Computed values

Within DFT-PBEsol, C2 Ge1 Si1 [P-4m2] (-2% (100) biaxial strain) is found to have an incompressibility of 232 GPa.
Within DFT-PBEsol, Al2 Ge2 La1 [P-3m1] is found to have a ρλ along the c-axis of 59.67 10⁻¹⁶ Ω m².